First-principles data

According to r2SCAN+D3(BJ), monoclinic C34H24Te2 (C2/c) has a CBM effective mass of 1.28 m0.
According to r2SCAN+D3(BJ), monoclinic GeBr4 (C2/c) has a CBM effective mass of 1.00 m0.
At the MS0 level, C7H6P2 (P21) shows a CBM effective mass of 2.68 m0.
At the HSE06 level, tetragonal CdZnGeSe4 (I-4) (biaxial ε∥ = -1.5%, (001) plane) shows a CBM effective mass of 0.17 m0.
According to M06-SX, AgNCO (Cmcm) (at 8 GPa) has a CBM effective mass of 0.55 m0.
According to TM, rhombohedral Sn2HfGeO6 (R3) has a CBM effective mass of 0.90 m0.
At the PBEsol level, tetragonal Ga2CS (P-4m2) (lattice parameters set to Al2CS values) (remark: doubtful: the gap is so narrow that the bands may be inverted) shows a CBM effective mass of 0.26 m0.
At the HSEsol level, SnPtO4 (Cmmm) shows a CBM effective mass of 0.30 m0.
According to r²SCAN, orthorhombic Ta3N5 (Cmcm) ([001] axis strained uniaxially by -3%) has a CBM effective mass of 0.48 m0.
At the PBEsol level, rhombohedral CdGeCl6 (R-3) shows a CBM effective mass of 0.45 m0.
At the HSE06 level, Na2SiN2 (C2/m) (on the lattice of Na2CN2) shows a CBM effective mass of 0.32 m0.
At the TASK level, hexagonal GaSeF (P6_3mc) shows a CBM effective mass of 0.11 m0.